First-principles data

Crystal  Case  Functional  Remark  Adsorption energy before reaction (negative if bound) [eV]  Reaction energy (from the separated reactants to the separated products) [eV]  Reaction energy (from the separated reactants to the adsorbed products, before desorption) [eV]  Desorption energy of the gaseous product [eV]
OH-terminated α-cristobalite SiO2(101) with 4.9 OH nm⁻² as single silanols  reaction O-ZrCl(OH)2* + H2O → O-Zr(OH)3* + HCl (co-reactant's ligand exchange; following O-H* + ZrCl4 → O-ZrCl3* + HCl and then O-ZrCl3* + H2O → O-ZrCl2(OH)* + HCl and then O-ZrCl2(OH)* + H2O → O-ZrCl(OH)2* + HCl; the grafted Zr is bonded to one O and one OH of the surface), 1.63 nm² cell  HSE06-D3(BJ)//r²SCAN+rVV10  not checked against measurements  -0.68  0.43  0.05  0.38